Calculated properties

Crystal & Space group & System & Theory & Remark & Result \\
\hline
α-cristobalite SiO2(101) slab bearing 4.9 single silanols (≡Si-OH) per square nanometer of surface & - & band of the antisymmetric C-H stretch of CH3 bonded to N (the lower in wavenumber of 2 such; 3 modes per cell) at the reacting site after the step Zn-O-H* + Hf(NMe2)4 → Zn-O-Hf(NMe2)3* + HNMe2 (earlier: ZnMe2 binds at O-H and loses Me as CH4, then H2O replaces the grafted group's Me with OH, releasing CH4), 1.6 nm² supercell & GGA-PBEsol & not checked against measurements; the product may have lower forms & infrared band strength per cell for out-of-plane polarisation 10 km/mol \\
initially clean Al(111) with 1.2 Cl atoms added per nm² & - & recoil ejection of Cl from the surface, 0.83 nm² slab at 0 K, outermost Cl with 1 bond to substrate Al, launched at 4.799 eV along the outward normal, single run & r2SCAN molecular dynamics & the fragment may still share charge with the slab where its flight was stopped & outward z-displacement of Cl at time 104.15 fs 3.54 Å \\
ZnS(110) (B3 structure) with a partially dissociated H2S layer (1:1 with surface Zn, one-third present as SH + H) & - & band of the bend of SH bonded to Hf and Zn (the highest in wavenumber of 4 such; one mode per cell) at the reacting site after the step S-H* + HfCl4 → S-HfCl3* + HCl, 1.2 nm² supercell & rev-vdW-DF2 & not checked against measurements; the product may have lower forms & infrared band strength per cell for out-of-plane polarisation 2.7 km/mol \\
amorphous 10:1:1 indium-gallium-zinc oxide & - & In atom (bonded to 4 O; to 5 O without the defect; 3.34 Å from the defect) at an O vacancy (charge +2; the missing O was bonded to 2 In and 1 Zn; nearest metals In at 2.4 Å, Zn at 2.5 Å, In at 2.6 Å, In at 3.3 Å and In at 3.6 Å) & LAK on r2SCAN geometries & such values missed their lab check, which had only other elements; a learned potential made the glass; the structure isn't a minimum in HSE06; includes a lasting rearrangement of the glass & C_Q(¹¹⁵In) 200 MHz \\
rutile tin(IV) oxide & - & Zn-N pair (Zn_Sn–N_O), charge +2, C1 symmetry, further mode above the host's phonon bands: the highest of 2, largest on an O with 3 Sn as neighbours & r²SCAN & - & harmonic frequency 802 cm⁻¹ \\
MgO & Fm-3m & Ga on Mg's site next to a vacancy of Mg, in its lowest form at each charge & HSE & the supercell may bias an open shell's anisotropy; not checked against measurements & min. slope of formation energy vs. (001) biaxial tensile strain across orientational variants of the defect, charge 0 -23 meV/%; maximum dE_f/dε over defect orientations for biaxial tensile strain in the (001) plane, charge state 0 19 meV/%; strain derivative of the defect formation energy for uniaxial stress along [110] (tensile strain positive), charge state 0, minimum over defect orientations -11 meV/%; strain derivative of the defect formation energy for uniaxial stress along [110] (tensile strain positive), charge state 0, maximum over defect orientations 22 meV/% \\
Cl transfer from adsorbed SiH3Cl to the surface, leaving adsorbed SiH3, on Si-terminated C54-TiSi2(111) already bearing 10.3 CH3 per square nanometer & - & 1.36 nm² surface supercell & optB88-vdW//rev-vdW-DF2 & the same calculation in rev-vdW-DF2 missed its lab check on clean surfaces' barriers; the layer has a lower arrangement that the search missed; the surface itself rearranges; counts from the reactant's rearranged layer; the top may be too high, as its layer is in a higher form than the reactant's; may include a further rebuilding of the surface; the barrier may be too low, as DFT didn't follow the whole path & saddle-point energy with respect to the gaseous reactant 2.26 eV \\
bare anatase TiO2(101) & - & Hf atom (in C4H12HfN2; bonded to 2 N, and to 4 O of the surface) of the adsorbed product of the step Hf(NMe2)3* → Hf(NMe2)2* + NMe2* (earlier: Hf(NMe2)4 dissociates at its bond to NMe2), coverage 0.86 per nm² & r2SCAN ΔSCF on r2SCAN+rVV10 geometries & not checked against measurements; the product may have lower forms; less sure for a transition metal in a compound & change in hafnium 4f7/2 binding energy from Hf bound to 4 N in tetrakis(dimethylamino)hafnium gas 1.41 eV; initial-state component of the Hf 4f7/2 CLS relative to Hf bonded to 4 N in gaseous TDMAH 2.40 eV; final-state effect on the Hf 4f7/2 core-level binding-energy shift relative to Hf bonded to 4 N in gas-phase tetrakis(dimethylamido)hafnium (TDMAH) -0.99 eV \\
a-ZrO2/a-SiO2 stack & - & Si atom (bonded to 3 O at 1.54 to 1.56 Å; 2.2 Å from the defect's centre; 3.6 Å into the amorphous SiO2 from the interface) at an O vacancy (charge +2; 3.1 Å into the amorphous SiO2 from the interface) in a stack & HSE06 ΔSCF & atoms' shifts narrowly missed their lab check; one small model of the interface; the frozen core made Si's shifts 12% too large in test molecules & Si 2p core-level shift relative to the same atom in the defect-free structure 2.00 eV \\
hydrogen adatom on silicon-precovered molybdenum (321) (5.4 × 10¹⁴ Si atoms/cm²) & - & 1.11 nm² surface supercell & RPBE//rev-vdW-DF2 & the same calculation in rev-vdW-DF2 missed its lab check on clean surfaces & reaction energy of formation from gaseous H2 -0.51 eV; ΔE_ads relative to the clean surface (positive = weaker adsorption) 0.18 eV \\
vdW bilayer of GaS with zero twist angle and AbbA BccB stacking & - & P = 8 GPa along the layer normal, ABC notation starting at the bottom, uppercase for anion sites & HSE06 on r2SCAN+rVV10 geometries & not checked against measurements & theoretical E_g 2.35 eV \\
4H-carborundum & P63mc, hexagonal & H-vacancy pair (H_i–V_C), at the k site of the C sublattice, magnetization 1 μB (charge state +2) and 0 μB (charge state +1), metastable geometry in charge state +2 & HISS & one charge is never the lowest (negative U) & ΔQ (+2/+1) 2.90 amu^½ Å; peak atomic displacement for the +2/+1 charge-state pair 0.80 Å \\
cubic PtAl2 (platinum dialuminide) & Fm-3m, cubic & bound Ar–vacancy pair, with the vacancy on the Al site,, 4 Pt and 6 Al around the argon atom & r²SCAN & not checked against measurements; the lowest interstitial has a host atom off its site, which may take a high barrier to reach; in the undisturbed crystal it would dissolve less, bind to vacancies much more strongly and perhaps move faster & E_b of interstitial Ar to the vacancy (no ZPE, E_b > 0 for attraction) 1.13 eV; ZPE-corrected binding energy of interstitial argon to the vacancy (positive for attraction) 1.12 eV \\
subsurface interstitial Si under the stepped Rh(211) surface & - & 1.4 Si atoms/nm², most stable site 2.15 to 4.3 Å deep & rev-vdW-DF2 & metastable, as a structure with a displaced host atom lies over 1 eV lower & maximum host-atom displacement 0.45 Å; host deformation energy 3.23 eV \\
the product complex of the gas-phase ligand exchange MoCl4 + Al(C2H5)3 → Mo(C2H5)Cl3 + Al(C2H5)2Cl & - & triplet & ωB97X-D3(BJ) & - & S_rel (298 K, 1 bar, separated reactants as zero) -194.5 J/(mol K); Mo–C bond length (additional bond between the reactants) 2.50 Å; Mo-C Mayer bond order (extra bond between the reactants) 0.22; Mo–H bond length (additional bond between the reactants) 2.13 Å; Mo-H Mayer bond order (extra bond between the reactants) 0.17; Cl–Al bond length (additional bond between the reactants) 2.32 Å \\
hafnon (hafnium(IV) silicate) & - & Y-Si pair (Y_Hf–Si_Hf), charge 0, spin 1/2, about Cs symmetry, nucleus: O with 1 Si at 1.61 Å and 2 Hf at 2.12 to 2.27 Å, 2.7 Å from the atom with the most spin, mean of 2 alike & PBEsol on HSE06 geometries & a lower, rearranged state exists & ¹⁷O isotropic hyperfine coupling constant -0.42 MHz; anisotropic part b of the ¹⁷O hyperfine interaction (A∥ = a_iso + 2b) -6.95 MHz; N↑ − N↓ in the atom's Voronoi cell 0.042 electrons \\